Computed values

r2SCAN predicts that Dy3Tl5 in Cmcm, #63 has an elastic constant (C44) of 18.9 GPa, an elastic constant (C55) of 21.4 GPa and an elastic constant (C66) of 33.1 GPa.
r2SCAN gives Na3Ba2NpO6 in C2/m, #12 a nearest neighbours (Np–O) of 2.15 Å, a nearest neighbours (Na–O) of 2.36 Å and a nearest neighbours (Ba–O) of 2.64 Å.